Simulation summary

[r2SCAN] palladium silicide Pd3Si2 (P2_1/m), (110) surface plane: vacuum work function = 4.69 eV
[r2SCAN] Y-Au-Cd compound Y2Au6Cd (Immm), (310) surface plane: γ_surf = 0.85 J/m^2
[r2SCAN, with a whole hole] (NO)(B2F7) (P1), element: O, hole: whole: first inflection point of the O K-edge with a full core hole = 535.0 eV, position of the lowest-energy peak in the oxygen K-edge X-ray absorption spectrum calculated with a full 1s core hole = 535.4 eV, σ_abs at the first O K-edge XAS peak (FCH) = 7.733 Mb, energy of the strongest O K-edge peak (full core hole) = 535.4 eV
[HSE06] ScGeTaN4 (P41): calculated smallest direct gap = 0.77 eV